First-principles data

the reaction in which H₂O₂ keeps its own O–O bond while splitting the In–O bond of In(OH)₂(H₂O)–OSi(OH)₃ (a cluster model of indium silicate) in water (explicit solvation by 3 further H2O, 1 mol dm⁻³ etchant, mechanism in which the metal first coordinates the new ligand) was studied in r²SCAN-D4/SMD//B3LYP-D4 (remark: this method missed its lab check; includes the metal's uptake of water; the metal may hold too few waters; forms with a further bridge, which can be much lower, were left out), where its Gibbs energy of the third intermediate relative to the separated reactants (with the bond whole and a new group other than water on the metal, 25 °C) equals -26.9 kJ/mol and its Gibbs energy of the product complex relative to the separated reactants (25 °C) equals -33.2 kJ/mol. Within r²SCAN-D4/SMD//B3LYP-D4, OH⁻ attack in water that cleaves the Ge–O bond of Ge(OH)F₂-OSiH₃ (a molecular model of SiGe oxide) (3 additional explicit water molecules, 1 M etchant, associative mechanism) (remark: this method missed its lab check) is found to have a Gibbs energy of the third intermediate relative to the separated reactants (adduct, 25 °C) of -78.8 kJ/mol, a Gibbs energy of the fourth transition state relative to the separated reactants (2 H transfers, 25 °C) of -55.9 kJ/mol, a Gibbs energy of the fourth intermediate relative to the separated reactants (adduct, 25 °C) of -64.5 kJ/mol, a Gibbs energy of the fifth transition state relative to the separated reactants (Ge-O breaks, 25 °C) of -60.6 kJ/mol and a Gibbs energy of the product complex relative to the separated reactants (25 °C) of -93.2 kJ/mol. Within ωB97M-V/SMD//B3LYP-D4, the aqueous cleavage of the Si-O bond of SiF3-OHf(OH)3 (a cluster model of a silicate of Hf) by HF with H3O⁺ (3 further explicit waters, etchant at 1 mol/L, its parts already together, associative path) (remark: this method missed its lab check; includes the metal's uptake of water; the metal may hold too few waters; forms with a further bridge, which can be much lower, were left out) is found to have a Gibbs energy of the third intermediate relative to the separated reactants (adduct, 25 °C) of -87.6 kJ/mol, a Gibbs energy of the fourth transition state relative to the separated reactants (Si-O breaks and H transfer, 25 °C) of -59.3 kJ/mol and a Gibbs energy of the product complex relative to the separated reactants (25 °C) of -78.2 kJ/mol. Within LC-ωPBE-D3(BJ)/SMD//B3LYP-D4, F⁻-induced Si-O bond rupture with NH₄⁺ present in the Si(OH)F₂-OSi(OH)₃ cluster model of SiO₂ in aqueous media (associative route in 1 M pre-associated etchant with 3 extra explicit solvent waters) (remark: this method missed its lab check) is found to have a Gibbs energy of the third intermediate relative to the separated reactants (adduct, 25 °C) of 31.4 kJ/mol and a Gibbs energy of the product complex relative to the separated reactants (25 °C) of -10.1 kJ/mol. the cleavage of the Sc–O bond of the scandium silicate cluster model Sc(OH)₂(H₂O)-OSi(OH)₃ by HF₂⁻ in water (explicit solvation by 3 further H2O, 1 mol dm⁻³ etchant, mechanism in which the metal first coordinates the new ligand) was studied in PBE0-D3(BJ)/SMD//B3LYP-D4 (remark: this method missed its lab check; includes the metal's uptake of water; the metal may hold too few waters; forms with a further bridge, which can be much lower, were left out), where its Gibbs energy of the third intermediate relative to the separated reactants (with the bond whole and a new group other than water on the metal, 25 °C) equals -83.7 kJ/mol, its Gibbs energy of the fourth transition state relative to the separated reactants (Sc-O breaks, 25 °C) equals -63.6 kJ/mol and its Gibbs energy of the product complex relative to the separated reactants (25 °C) equals -85.7 kJ/mol. the reaction of Si(OSiH₃)₂F–OSiH₃ (model compound for SiO₂) with HF and the H₃O⁺ ion that cleaves the Si–O linkage in water (associative route in 1 M pre-associated etchant with 3 extra explicit solvent waters) was studied in PBE0-D3(BJ)/SMD//B3LYP-D4 (remark: this method missed its lab check), where its Gibbs energy of the third intermediate relative to the separated reactants (adduct, 25 °C) equals 57.5 kJ/mol. the aqueous cleavage of the Si-O bond of SiF3-OSiH3 (a cluster model of SiO2) by NH2OH (by its O) (3 further explicit waters, etchant at 1 mol/L, associative path) was studied in DLPNO-CCSD(T)/CBS//B3LYP-D4 plus ωB97M-V/SMD solvation (remark: this method missed its lab check), where its Gibbs energy of the third intermediate relative to the separated reactants (adduct, 25 °C) equals -0.8 kJ/mol, its Gibbs energy of the fourth intermediate relative to the separated reactants (adduct, 25 °C) equals 37.9 kJ/mol, its Gibbs energy of the fifth intermediate relative to the separated reactants (adduct, 25 °C) equals 26.0 kJ/mol, its Gibbs energy of the sixth transition state relative to the separated reactants (Si-O breaks, 25 °C) equals 28.5 kJ/mol and its Gibbs energy of the product complex relative to the separated reactants (25 °C) equals 2.2 kJ/mol. the reaction in water in which H₂O₂, acting with the F⁻ anion, oxidizes the Ge–Si bond of Ge(OH)₃-SiH₃ (a molecular model of SiGe) (stepwise oxidation by 1 molar preassociated etchant with 3 added explicit waters) was studied in PBE0-D3(BJ)/SMD//B3LYP-D4 (remark: this method missed its lab check), where its Gibbs energy of the third intermediate relative to the separated reactants (with the bond broken and nothing in its place, 25 °C) equals -27.1 kJ/mol, its Gibbs energy of the fourth transition state relative to the separated reactants (Si-F breaks, 25 °C) equals 31.4 kJ/mol, its Gibbs energy of the fourth intermediate relative to the separated reactants (with the bond broken and nothing in its place, 25 °C) equals -2.8 kJ/mol, its Gibbs energy of the fifth transition state relative to the separated reactants (Ge-O forms, O-O breaks and H transfer, 25 °C) equals 45.6 kJ/mol and its Gibbs energy of the product complex relative to the separated reactants (25 °C) equals -426.9 kJ/mol. Within ωB97M-V/C-PCM//B3LYP-D4, the scission by HF(aq) with H₃PO₄(aq) of the Si–N bond in the Si(NHSiH₃)(NH₂)₂-NHSiH₃ cluster model of SiN_x (associative route in 1 M pre-associated etchant with 3 extra explicit solvent waters) (remark: this method missed its lab check) is found to have a Gibbs energy of the third intermediate relative to the separated reactants (adduct, 25 °C) of -77.9 kJ/mol, a Gibbs energy of the fourth transition state relative to the separated reactants (Si-N breaks, 25 °C) of -54.3 kJ/mol and a Gibbs energy of the product complex relative to the separated reactants (25 °C) of -93.9 kJ/mol. Within ωB97M-V/C-PCM//B3LYP-D4, acetic acid-induced Mo–O scission in MoO₂(OH)-OMoO₂OH (a cluster mimicking MoO₃) in aqueous medium (explicit solvation by 3 further H2O, 1 mol dm⁻³ etchant, mechanism in which the metal first coordinates the new ligand) (remark: this method missed its lab check; includes the metal's uptake of water; the metal may hold too few waters; forms with a further bridge, which can be much lower, were left out) is found to have a Gibbs energy of the third intermediate relative to the separated reactants (with the bond whole and a new group other than water on the metal, 25 °C) of -14.5 kJ/mol and a Gibbs energy of the product complex relative to the separated reactants (25 °C) of 2.4 kJ/mol. the aqueous SiF₃-OSi(OH)₃ + H₃PO₄ reaction (Si–O cleavage, SiO₂ cluster model) (2 additional explicit water molecules, 1 M etchant, associative mechanism) was studied in ωB97M-V/SMD//B3LYP-D4 (remark: this method missed its lab check), where its Gibbs energy of the third intermediate relative to the separated reactants (adduct, 25 °C) equals 35.4 kJ/mol and its Gibbs energy of the product complex relative to the separated reactants (25 °C) equals 27.2 kJ/mol. Within ωB97M-V/C-PCM//B3LYP-D4, B–N bond cleavage in B(NH₂)₂–NHB(NH₂)₂ (cluster model of BN) by aqueous H₃PO₄ (3 additional explicit water molecules, 1 M etchant, associative mechanism) (remark: this method missed its lab check) is found to have a Gibbs energy of the third intermediate relative to the separated reactants (adduct, 25 °C) of -19.7 kJ/mol, a Gibbs energy of the fourth transition state relative to the separated reactants (B-N breaks, 25 °C) of 0.4 kJ/mol and a Gibbs energy of the product complex relative to the separated reactants (25 °C) of -89.3 kJ/mol.